Computed values

| formula | system | functional | remark | shortest bond length Ir-Ir [Å] | longest bond length Ir-Ir [Å] | bond length Ir-N (to the adsorbate) [Å] |
|---|---|---|---|---|---|---|
| Ir(111)-(2×2)-O (θ = 1/4, fcc sites) | surface Ir atom (bonded to 9 Ir, and to N of the adsorbate; 1.1 Å below the adsorbate-free surface's top heavy atom) beside intact adsorbed pyridine, 0.98 nm⁻² coverage | r2SCAN+rVV10 | at best metastable, as a reacted form is lower | 2.72 | 2.80 | 2.13 |